Computed values

bare (100) face of TiN, reaction MoCl5 → MoCl4* + Cl* at a full inhibitor layer of octylphosphonic acid (bound by OctPO3H2 → PC8H18O3* + ½ H2; 5.0 per nm²), 1.78 nm² surface unit cell; r²SCAN+rVV10 (remark: not checked against measurements; a product has no bond to the surface, and might desorb); reaction energy before product desorption, relative to the separated reactants: -2.18 eV
bare Cu(111) surface, reaction [C6H6N]* + HfCp2Me2 → Me* + [C6H6N]Hf(C5H5)2Me (HfCp2Me2 = bis(cyclopentadienyl)dimethylhafnium) at a full inhibitor layer of aniline (bound by aniline → C6H6N* + ½ H2; 5.4 per nm²), less one molecule per cell,, 1.48 nm² surface unit cell; rev-vdW-DF2//r²SCAN+rVV10 (remark: not checked against measurements; a surface atom is drawn up, over an unknown barrier; an inhibitor lifts off the surface, over an unknown barrier; from a constrained structure, not a true saddle); transition-state energy referenced to the reactants at infinite separation: 1.00 eV; barrier height measured from the adsorbed state: 1.51 eV
bare Ru(0001), reaction HfCl4 → HfCl3* + Cl* at a full inhibitor layer of 1,3-diisopropylimidazol-2-ylidene (bound by IiPr → C9H15N2* + ½ H2; 1.9 per nm²), 1.57 nm² cell, gas at 10 Pa; transition-state theory on optB88-vdW//r²SCAN+rVV10 (remark: not checked against measurements; an unconfirmed saddle; the inhibitors move aside, over an unknown barrier; with estimated vibrations); Arrhenius activation energy E_a with the adsorbed state as initial state, T = 250 °C: 1.57 eV; log10 of the forward rate constant from the adsorbed state (s⁻¹) at 250 °C: -3.1; log k_b (base 10, backward reaction, s⁻¹) at 250 °C: -2.2; log10 of the reactive sticking probability at 250 °C: -14.8
amorphous HfO2 with 6.7 OH per nm², trichloro(cyclopentadienyl)hafnium adsorbed on a full inhibitor layer of aniline (bound by aniline + OH* → C6H6N* + H2O; 4.2 per nm²), 1.19 nm² cell; HSE06-D3(BJ)//r²SCAN+rVV10 (remark: not checked against measurements; one patch of a glass that a learned potential made); adsorption energy for molecular (undissociated) adsorption, negative if favourable: -0.71 eV
α-cristobalite SiO2(101) with 4.9 OCH3 per nm², reaction RuO4 → RuO4* (with its Ru=O added across a bond of the surface's Si, which opens), 1.63 nm² cell; r²SCAN+rVV10 (remark: this method missed its lab check on barriers); barrier height measured from the adsorbed state: 1.88 eV; transition-state energy referenced to the reactants at infinite separation: 1.36 eV
bare Mo(110) surface, reaction MoF6 → MoF5* + F* at a full inhibitor layer of butanal (bound by butanal → C4H7O* + ½ H2; 5.9 per nm²), in-plane cell area 1.54 nm², pressure of the gas 10 Pa; transition-state theory on optB88-vdW//r²SCAN+rVV10 (remark: not checked against measurements; each molecule is taken to wait as the bound ion; from a constrained structure, not a true saddle; the adsorbed precursor is ionized, so this holds only at about one per cell; the inhibitors move aside, over an unknown barrier; the product can fall back, so it assumes a further step that takes 1 s; the top may be a constrained point on the way into the layer; with estimated vibrations); log10(r_net / s⁻¹) per site at 250 °C, competing reactions neglected: -4.2; log10(r_net / s⁻¹) per site at 400 °C, competing reactions neglected: -4.1; log10(r_net / s⁻¹) per site at 550 °C, competing reactions neglected: -5.5
bare W(110) surface, (tert-butylimido)tris(dimethylamido)tantalum adsorbed on a full inhibitor layer of aniline (bound by aniline → C6H6N* + ½ H2; 2.7 per nm²), less one molecule per cell,, in-plane cell area 1.48 nm², pressure of the gas 10 Pa; transition-state theory on rev-vdW-DF2//r²SCAN+rVV10 (remark: not checked against measurements; its electronic state is in doubt; with estimated vibrations); log₁₀ of the equilibrium fractional surface coverage of the undissociated molecule at 250 °C, reactions excluded: -7.0
Si(100)-(2×1), with one H on each dimer atom, carrying the product of Mo(MeCp)(CO)2(NO) → Mo(MeCp)(CO)(NO)* + CO, reaction MoH(MeCp)(CO)(NO)* + H2 → MoH2(CO)(NO)* + MeCpH, 1.18 nm² surface unit cell; HSE06-D3(BJ)//r²SCAN+rVV10 (remark: not checked against measurements); ΔE_r for non-interacting reactants going to non-interacting products: 3.04 eV; reaction energy between isolated reactants and isolated products, surface annealed: 2.23 eV
amorphous Si3N4 with 4.3 NH2 and 4.3 NH per nm², carrying the product of RuCpEt(CO)2 → RuC9H10O2* (with new covalent bonds), reaction Ru(C5H5)Et(CO)2* + H2 → RuH(C5H5)(CO)2* + C2H6, 1.16 nm² surface unit cell; r²SCAN+rVV10 (remark: not checked against measurements; a higher saddle may lie on the way; an approximate top, which may be no true saddle; its edge-sharing tetrahedra may be unusually reactive; one patch of a glass that a learned potential made; the reference surface relaxed to a lower form; the slab has a lower form); transition-state energy referenced to the reactants at infinite separation: 1.79 eV
bare amorphous Al2O3, tricarbonyl(trimethylenemethane)ruthenium adsorbed on a full inhibitor layer of aniline (bound by aniline → C6H6N* + H*; 2.7 per nm²), 1.11 nm² cell; transition-state theory on optB88-vdW//r²SCAN+rVV10 (remark: not checked against measurements; one patch of a glass that a learned potential made; with estimated vibrations); Arrhenius desorption activation energy of the intact molecule at 250 °C: 1.12 eV; log10(k_des/s⁻¹) for molecular desorption at 150 °C: 4.2; log10(k_des/s⁻¹) for molecular desorption at 250 °C: 6.8; log10(k_des/s⁻¹) for molecular desorption at 350 °C: 8.5
a-MoO3 with 4.1 OH/nm² (Mo native oxide model), reaction Ru(tmm)(CO)3 → Ru(tmm)(CO)2* + CO (Ru(tmm)(CO)3 = tricarbonyl(trimethylenemethane)ruthenium) at a full inhibitor layer of butylphosphonic acid (bound by BuPO3H2 + OH* → PC4H10O3* + H2O; 3.4 per nm²), in-plane cell area 1.46 nm², pressure of the gas 10 Pa; transition-state theory on r²SCAN+rVV10 (remark: not checked against measurements; from a constrained structure, not a true saddle; one patch of a glass that a learned potential made; with estimated vibrations); log10 A (s⁻¹), reaction from the adsorbed state, 250 °C: 14.0; log10 of the forward rate constant from the adsorbed state (s⁻¹) at 250 °C: -7.9